{"compound": "Sc5Ir4Sn", "space_group": "P4/mmm", "method": "DFT (r2SCAN)", "mean Sc Bader volume [Å^3]": 10.2, "mean Ir Bader volume [Å^3]": 24.3, "mean Sn Bader volume [Å^3]": 30.9}
{"compound": "Hf4C2BiAs", "space_group": "P-6m2", "method": "DFT (r2SCAN)", "plasma energy ħω_p [eV]": 4.23, "rms Fermi velocity ⟨v_F²⟩^(1/2) [×10⁵ m/s]": 5.47, "ρ_0λ product [×10⁻¹⁶ Ω m²]": 15.8, "plasma frequency along the direction where it is lowest [eV]": 1.89, "largest principal plasma frequency [eV]": 5.00, "product of bulk resistivity and mean free path (ρ_0λ) along the optimal axis [×10⁻¹⁶ Ω m²]": 11.4}
{"compound": "Y2ZrSe5", "space_group": "Pnma", "method": "DFT (r2SCAN)", "mean Y Bader volume [Å^3]": 15.3, "mean Zr Bader volume [Å^3]": 13.4, "mean Se Bader volume [Å^3]": 28.8}
{"compound": "NdPdGa", "space_group": "Pnma", "method": "DFT (r2SCAN)", "cell volume per atom [Å3/atom]": 20.9}
{"compound": "Rb2NaBiBr6", "space_group": "P21/c", "method": "r²SCAN+rVV10", "occupied Br 4p band center relative to the valence band maximum [eV]": -1.13}
{"compound": "CeRhIn", "space_group": "P-62m", "method": "DFT (r2SCAN)", "D_calc [g/cm^3]": 8.88}
{"compound": "Nb2VGa2", "space_group": "P4/mbm", "method": "DFT (r2SCAN)", "average interband dielectric loss factor ε″ over the 800–2500 nm band": 36}
{"compound": "C2H8Br2N2Zn", "space_group": "Ima2", "method": "r²SCAN+rVV10", "2p orbital population per C atom (occupied states)": 2.9, "occupied C 2p band center relative to the valence band maximum [eV]": -5.09, "4p orbital population per Br atom (occupied states)": 5.7, "occupied Br 4p band center relative to the valence band maximum [eV]": -1.05}
{"compound": "YW4O12", "space_group": "Fmmm", "method": "hybrid DFT (HSE06)", "size of the largest magnetic moment inside any tungsten atomic sphere [Bohr magnetons]": 0.15}
{"compound": "NiVSe2", "space_group": "P21/c", "method": "r²SCAN+rVV10", "average spin moment per V atom including induced moments [Bohr magnetons]": 1}
{"compound": "IrPdIn2", "space_group": "P4/mmm", "method": "DFT (r2SCAN)", "average interband dielectric loss factor ε″ over the 800–2500 nm band": 13}
{"compound": "Tl2Sn2Si2O7", "space_group": "P-3m1", "method": "DFT (r2SCAN)", "first-order pressure coefficient of the electronic gap [meV/GPa]": -33.5, "calculated dE_g/d ln V [eV]": 1.45, "modulus of hydrostatic compression [GPa]": 43.3}
{"compound": "BaAl(BO3)F2", "space_group": "P63/m", "method": "DFT (r2SCAN)", "energy separation ΔE to the next valence band [eV]": 0.00}
{"compound": "PuHO", "space_group": "P4/nmm", "method": "r²SCAN shifted to the HSE06 gap", "calculated absorption threshold measured from the band-gap energy [eV]": 0.02, "photon energy hν at the 10 per micron onset of direct absorption [eV]": 2.24, "linear absorption coefficient (direct transitions, 589 nm) [per μm]": 0.00, "ideal solar conversion efficiency of a 0.5 micron thick PV cell without phonon-assisted absorption [%]": 17.6}
{"compound": "C8H14N4O", "space_group": "P-1", "method": "r²SCAN+rVV10", "2p orbital population per N atom (occupied states)": 3.4, "occupied N 2p band center relative to the valence band maximum [eV]": -5.46}
{"compound": "La3WN5", "space_group": "I4/mcm", "method": "DFT (r2SCAN)", "first-order pressure coefficient of the electronic gap [meV/GPa]": -18.8, "calculated dE_g/d ln V [eV]": 2.38, "calculated volume deformation potential of the minimum direct band gap [eV]": 2.52, "modulus of hydrostatic compression [GPa]": 127}